Crystal, Symmetry, System, Functional, Remark, Result
La2Rh3Ga (0001) surface, "R-3m, rhombohedral", -, the study of adsorption in BEEF-vdW (on RPBE's structures), -, Bayesian error estimate for the CO adsorption energy (BEEF-vdW) 0.18 eV
PtAg2, "P-3m1, trigonal", -, r2SCAN, -, crystal density 13.94 g/cm^3; E_compound − E_competing phases 0 meV atom⁻¹; E_coh 3.86 eV/atom; total density of states (TDOS) at EF 0.35 per eV per atom
CaBe2Ge2-type CeNi2As2 (100) surface, -, -, r2SCAN, -, E_vac − EF 4.0 eV
Sc3PdCu8, "R-3m, rhombohedral", -, r2SCAN, -, shear modulus 44 GPa; Young modulus 119 GPa
double perovskite barium manganese tungstate (111) surface, -, -, the study of adsorption in HSE06 (starting from r²SCAN's structures), -, adsorption energy E_ads of H at the HSE06 level 0.46 eV
Ni-diopside (CaNiSi2O6), -, -, r²SCAN+U, -, OH adsorption free energy 1.10 eV; η_OER 1.23 V; Gibbs free energy change for converting adsorbed OH to adsorbed O 2.46 eV; abs(ΔG_O* − ΔG_OH* − 1.6 eV) 0.86 eV
Ti2Ga5, "Cmcm, orthorhombic", -, r2SCAN, -, crystal density 6.75 g/cm^3; E_compound − E_competing phases 41 meV atom⁻¹; E_coh 3.76 eV/atom; total density of states (TDOS) at EF 0.48 per eV per atom
Y4ZrSi3, "P-31m, trigonal", -, r2SCAN, -, crystal density 4.70 g/cm^3; E_compound − E_competing phases 38 meV atom⁻¹; E_coh 5.29 eV/atom; total density of states (TDOS) at EF 0.52 per eV per atom
YSnGe (010) surface, "Cmcm, orthorhombic", -, r2SCAN, -, DFT-r2SCAN adsorption energy of atomic hydrogen -0.423 eV; ΔE_CO* (r2SCAN) -1.38 eV; r2SCAN adsorption energy of H relative to that of CO 0.96 eV
NiPdPtGe, "Fmmm, orthorhombic", -, r2SCAN, -, bulk modulus B0 198 GPa
Zn2SiTe4, "I-4, tetragonal", -, r²SCAN+rVV10, -, crystal density 5.46 g/cm^3; E_compound − E_competing phases 14 meV atom⁻¹; E_coh 2.93 eV/atom
ZnNb12Se16, P-1, -, r²SCAN+rVV10, -, magnetic moment per atom 0.0 Bohr magnetons per atom
Y2CuS, Cmcm, -, HSE06, -, calculated E_gap 0.0 eV
K3NpO4(O2), "P21/c, monoclinic", -, r2SCAN, -, calculated direct band gap 0.93 eV
Ni2Ga3 (02-21) surface, "P-3m1, trigonal", no spin, r2SCAN, -, E_surf 1.5 J m⁻²
LaAsSe4, "P-1, triclinic", -, rev-vdW-DF2, -, atomic volume 28 Å³/atom
inverse spinel nickel ferrite (110) surface, "Imma, orthorhombic", -, r²SCAN+U, with the H2O split, adsorption energy E_ads of H2O on a surface metal or metalloid cation -1.31 eV; ΔΔE_ads(CO − H2O) at a metal/metalloid ion site 0.73 eV
half-Heusler YNiSb (331) surface, -, no spin, r²SCAN+rVV10, may be polar, E_surf 1.7 J m⁻²
barium bromate (Ba(BrO3)2), "Fdd2, orthorhombic", -, HSE06, -, calculated direct band gap 6.21 eV
Sc3GaN2, "P63/mmc, hexagonal", -, LDA, -, bulk modulus B0 145 GPa
Sc2IrO6, "P42/mnm, tetragonal", neutral vacancy on the scandium sublattice, r2SCAN, -, total magnetic moment change ΔM upon vacancy formation 3.06 μ_B
Ti3SiC2, P63/mmc, dilute S solute, r2SCAN, -, E_sol(S_C) -0.75 eV; solution energy of S on the C site at saturation 1.97 eV; volume change per S atom substituting for C 7.9 Å^3
BiSc3S6, Pnma, -, r²SCAN+rVV10, -, "m*e along the lightest axis 1.13 m_e; electron effective mass in the heaviest direction 5.08 m_e; energy of the next band above the CBM at the same k-point, relative to the CBM 0.00 eV; closest approach in energy of the next band to the lowest conduction band in the vicinity of the CBM 0.00 eV; energy separation between the CBM and the opposite-spin conduction band edge 0.00 eV; hole effective mass in the lightest direction 0.91 m_e"
ZnNiTe3O8, "C2, monoclinic", -, r²SCAN+U, -, bulk modulus B0 56 GPa